First-principles data

compound & space group & system & theory & remark & result \\
\hline
As$_{2}$GaIn & R-3m & - & LDA+SOC & - & density of states within about 0.2 eV of the Fermi energy 0.522 states/eV per atom; average Fermi velocity 7.911 10⁵ m/s \\
HfPdTi & P4/nmm & at the lattice parameters of HfTiCu & DFT-LDA & - & density of states within about 0.2 eV of the Fermi energy 0.855 states/eV per atom \\
AlTi & Pm-3m & at the lattice parameters of FeAl & HSEsol & - & density of states within about 0.2 eV of the Fermi energy 0.419 states/eV per atom; average Fermi velocity 6.124 10⁵ m/s \\
GaNiSb & R-3m & - & r2SCAN meta-GGA & - & density of states within about 0.2 eV of the Fermi energy 0.395 states/eV per atom; directionally averaged bare plasma frequency 5.897 eV; unscreened plasma energy in the basal plane 5.771 eV; intraband plasma energy for polarisation parallel to the c axis 6.140 eV; direction-averaged ρλ 11.66 10⁻¹⁶ Ω m²; ab-plane ρ × λ 12.34 10⁻¹⁶ Ω m² \\
MgP & P-6m2 & - & DFT (PBEsol) & - & density of states within about 0.2 eV of the Fermi energy 0.253 states/eV per atom \\
BaIr & R-3m & - & r2SCAN+D3(BJ) & - & density of states within about 0.2 eV of the Fermi energy 0.707 states/eV per atom; average Fermi velocity 3.290 10⁵ m/s; maximum site-projected spin moment 0.532 μ_B \\
Ag$_{4}$As$_{2}$Ca & R-3m & - & vdW-DF-cx & - & density of states within about 0.2 eV of the Fermi energy 0.118 states/eV per atom \\
CGe$_{2}$Pb$_{2}$Sn & I-4m2 & +1.8% shear, axes [001] and [110] & r2SCAN+rVV10 & - & density of states within about 0.2 eV of the Fermi energy 0.230 states/eV per atom; strain energy per atom 0.950 meV atom⁻¹; shear stress σ$_{s}$ 0.648 GPa \\
CuFePd$_{2}$ & P4/mmm & +1.5% strain applied along the [001] axis & HSE06 hybrid DFT & doubtful: the cells may be in different spin or electronic states, so their differences needn't come from the stated change & density of states within about 0.2 eV of the Fermi energy 0.276 states/eV per atom; spin polarisation in the vicinity of the Fermi level -25.63 %; maximum site-projected spin moment 3.550 μ_B; uniaxial stress (tension positive) 0.463 GPa \\
CdYZn$_{4}$ & P6/mmm & - & DFT (PBEsol) & - & density of states within about 0.2 eV of the Fermi energy 0.455 states/eV per atom; directionally averaged bare plasma frequency 5.692 eV; unscreened plasma energy in the basal plane 5.371 eV; intraband plasma energy for polarisation parallel to the c axis 6.285 eV; direction-averaged ρλ 10.99 10⁻¹⁶ Ω m²; ab-plane ρ × λ 12.32 10⁻¹⁶ Ω m² \\
NbO & Pm-3m & -0.5% strain applied along the [111] axis & LAK & - & density of states within about 0.2 eV of the Fermi energy 0.331 states/eV per atom; strain energy per atom 0.354 meV atom⁻¹; uniaxial stress (tension positive) -1.474 GPa \\
Au$_{2}$Ba$_{3}$P$_{3}$Pt & R32 & - & r2SCAN meta-GGA & - & density of states within about 0.2 eV of the Fermi energy 0.162 states/eV per atom \\